[RPBE] WTiC2 (11-20) surface in R-3m, slab thickness = 9.1 Å (remark: doubtful: it includes the strain energy of another functional's geometry): specific surface energy = 2.7 J/m^2
[MACE-MPA-0 (machine-learned potential)] Pt (1 1 0) surface, slab thickness = 12.6 Å: specific surface energy = 2.1 J/m^2 [experimental value: Pt (Fm-3m): mean surface energy 2.28 J/m² (polycrystal)]
[PBEsol] HfMoSi (1 0 0) surface in Pnma, slab thickness = 10.4 Å: specific surface energy = 3.2 J/m^2
[PBE] HfZrSe4 in R-3m, (11-20) surface, 10.0 Å film: specific surface energy = -0.3 J/m^2
[revPBE+D3(BJ)] wurtzite GaN in P63mc, (10-10) surface, 5.6 Å film (remark: doubtful: it includes the strain energy of another functional's geometry): specific surface energy = 2.1 J/m^2
[EAM (force field)] hcp Au (0001) surface, slab thickness = 12.0 Å: specific surface energy = 1.2 J/m^2 [experimental value: Au (Fm-3m): mean surface energy 1.41 J/m² (near melting point)]
[PET-MAD-S 1.6 (machine-learned potential)] Hf2Zr2N3 (11-20) surface in R3m, slab thickness = 6.4 Å: specific surface energy = 2.5 J/m^2
[PBE] RuIr (0 0 1) surface in Pmmn, slab thickness = 9.5 Å: specific surface energy = 3.5 J/m^2
[PET-OMat-S (machine-learned potential)] Al5InN6 (0 1 0) surface in C2/m, slab thickness = 13.3 Å: specific surface energy = 3.1 J/m^2
[rigid-ion Morse (force field)] Mg5ZnO6 (0 1 0) surface in Cmmm, slab thickness = 6.3 Å: specific surface energy = 1.1 J/m^2
[LDA (VWN)] WMo2 in Fmmm, (001) surface, 13.5 Å film (remark: doubtful: it includes the strain energy of another functional's geometry): specific surface energy = 3.3 J/m^2
[MACE-MPA-0 (machine-learned potential)] Li3Sb (1 1 1) surface in Pm-3m, slab thickness = 9.5 Å: specific surface energy = 0.4 J/m^2
[PBE+D3] NaBiS2 (11-20) surface in R-3m, slab thickness = 4.0 Å: specific surface energy = 0.5 J/m^2
[SevenNet-l3i5 (machine-learned potential)] Li3In in Fm-3m, (110) surface, 7.0 Å film: specific surface energy = 0.5 J/m^2
[rev-vdW-DF2] AlSb in I-4m2, (100) surface, 5.4 Å film (remark: doubtful: it includes the strain energy of another functional's geometry): specific surface energy = 0.4 J/m^2
[PBE+D3] ordered AlP0.2As0.8 (11-20) surface in R3m, slab thickness = 8.0 Å (remark: doubtful: it includes the strain energy of another functional's geometry): specific surface energy = 0.9 J/m^2
[r2SCAN] GeZrO4 (1 0 0) surface in Cmmm, slab thickness = 9.8 Å: specific surface energy = 1.1 J/m^2
[LDA] ScVGe4 (1 1 0) surface in F222, slab thickness = 4.4 Å (remark: doubtful: it includes the strain energy of another functional's geometry): specific surface energy = 1.2 J/m^2
[PET-MAD-S 1.6+D3(BJ) (machine-learned potential)] GaP (1 1 0) surface, slab thickness = 15.4 Å: specific surface energy = 1.0 J/m^2 [experimental value: surface energy 1.5 J/m² (single crystal, (110) face, indentation bend fracture)]
[PBEsol+D3] 4H-ZnS (10-10) surface, slab thickness = 13.3 Å (remark: doubtful: it includes the strain energy of another functional's geometry): specific surface energy = 0.9 J/m^2
[MACE-MPA-0 (machine-learned potential)] SnSiO4 in Pmn21, (100) surface, 4.4 Å film: specific surface energy = 1.3 J/m^2
[PET-OMat-S (machine-learned potential)] α-WB (1 1 0) surface in I41/amd, slab thickness = 5.5 Å: specific surface energy = 2.6 J/m^2
[PET-OMAD-S+D3(BJ) (machine-learned potential)] CdHgZnS3 (0 1 0) surface in Imm2, slab thickness = 4.0 Å: specific surface energy = 0.5 J/m^2
[MACE-MPA-0 (machine-learned potential)] sinoite (Si2N2O), (1 1 0) surface plane, slab thickness = 14.0 Å: specific surface energy = 1.8 J/m^2